Relaxed structures from a DFT study of Ge on La's site next to interstitial O in La2O3 (P-3m1)

They can include metastable forms, forms that only their symmetry keeps from distorting, and reference structures, such as a clean host or a free molecule. Many lattices were held, and may come from another functional. Learned potentials proposed many of the starting structures, and made any amorphous part.

A supercell with the defect (1 Ge, 47 La and 73 O atoms, net moment 1 μB), relaxed in HSE06:
121
Lattice="0 13.6321 0 11.8057 -6.816 0 0 -6.816 -12.254" pbc="T T T"
O 9.505 -3.285 -12.179
O 2.298 3.527 -12.165
O 0 -0.298 -12.126
La 11.787 -11.426 -10.802
La 11.802 -4.622 -10.757
La 7.857 2.301 -10.752
La 9.876 -8.003 -10.718
La 5.884 -7.905 -10.704
La 3.918 -4.542 -10.733
La 7.846 -4.493 -10.726
La 1.916 -1.212 -10.704
La 9.787 -1.177 -10.731
La 5.898 -1.093 -10.717
La 3.946 2.314 -10.714
La 2.01 5.637 -10.72
O 1.986 -5.705 -10.162
O 11.8 -2.365 -10.182
O 9.773 1.112 -10.175
O 7.82 -9.065 -10.093
O 9.823 -5.677 -10.125
O 3.981 -2.268 -10.066
O 1.972 1.114 -10.123
O 5.91 1.157 -10.054
O 11.793 -9.184 -10.043
O 5.883 -5.651 -10.045
O 7.796 -2.247 -9.981
O 3.999 4.554 -9.974
O 11.757 -11.472 -8.518
O 9.871 -7.955 -8.319
O 3.88 -4.554 -8.307
O 1.926 -1.179 -8.302
O 9.83 -1.138 -8.333
O 7.89 2.259 -8.332
O 1.966 5.664 -8.326
O 5.828 -7.866 -8.177
O 11.804 -4.678 -8.236
O 7.871 -4.533 -8.246
O 5.932 -1.066 -8.184
O 3.917 2.263 -8.24
La 9.802 -5.726 -7.654
La 11.802 -2.337 -7.656
La 9.853 1.129 -7.666
La 11.769 -9.212 -7.602
La 5.863 -5.603 -7.63
La 3.963 -2.254 -7.649
La 7.893 -2.262 -7.612
La 1.983 1.063 -7.647
La 5.929 1.209 -7.635
La 3.903 4.541 -7.606
La 7.851 4.57 -7.639
La 1.892 7.934 -7.632
O 2.235 -3.246 -6.155
O 9.48 3.629 -6.165
O 7.961 -6.828 -6.088
O 5.836 -3.423 -6.135
O 9.868 -3.386 -6.095
O 3.816 -0.042 -6.077
O 1.926 3.418 -6.079
O 5.94 3.39 -6.134
O 0.001 6.323 -6.139
O 0.367 9.255 -6.053
O 0.012 -0.278 -5.95
O 8.115 0.123 -6.031
O 3.67 6.948 -5.974
La 7.941 2.331 -4.661
La 9.816 -8.024 -4.626
La 7.895 -4.558 -4.608
La 3.9 -4.544 -4.581
La 1.966 -1.158 -4.573
La 5.904 -1.142 -4.599
La 9.931 -1.121 -4.644
La -0.001 2.258 -4.569
La 3.922 2.259 -4.607
La 1.878 5.684 -4.614
La 5.885 5.674 -4.596
Ge 0.083 9.125 -4.322
O 7.895 -2.269 -4.006
O 5.921 1.142 -4.024
O 3.903 4.537 -3.995
O 5.893 7.96 -3.998
O 9.844 -5.706 -3.946
O 3.958 -2.274 -3.93
O 11.797 -2.345 -3.854
O 1.96 1.117 -3.923
O 10.388 1.447 -3.925
O 7.812 4.568 -3.915
O 1.518 8.231 -3.765
O 0.031 10.819 -3.78
O 7.949 2.22 -2.277
O 7.874 -4.545 -2.187
O 1.919 -1.158 -2.176
O 5.94 -1.125 -2.214
O 9.836 -1.037 -2.228
O 3.944 2.259 -2.184
O 9.893 5.639 -2.205
O 1.969 5.747 -2.195
O 5.849 5.692 -2.211
O 3.895 9.029 -2.218
O 11.804 -4.593 -2.106
La 7.9 -2.255 -1.556
La 5.948 1.14 -1.561
La 9.825 -5.724 -1.537
La 3.962 -2.286 -1.494
La 11.796 -2.271 -1.483
La 1.984 1.113 -1.511
La 3.912 4.547 -1.54
La 7.841 4.535 -1.508
La 5.892 7.943 -1.531
La 9.811 1.145 -1.4
La 11.802 4.57 -1.357
La 2.004 7.937 -1.352
O 0.002 9.087 -1.125
O 7.858 0.067 -0.06
O 5.954 3.398 -0.05
O 9.794 -3.338 -0.037
O 3.987 -0.055 -0.008
O 2.011 3.446 -0.02
O 11.785 6.74 -0.018
O 3.964 6.836 -0.026
O 7.802 6.762 -0.049
O 5.862 10.221 -0.033
